formula & functional & remark & adsorption energy from the free atom (negative if bound) [eV] \\
\hline
adsorbed Ir monomer on compressively strained Cu(111) (3%, biaxial) & r2SCAN+rVV10 & this method missed its lab check on metal adatoms & -4.203 \\
a single Cu adatom on Mo(110) with Bi in a quarter of its top layer & r2SCAN+rVV10 & this method missed its lab check on metal adatoms; the added element's arrangement is assumed & -3.235 \\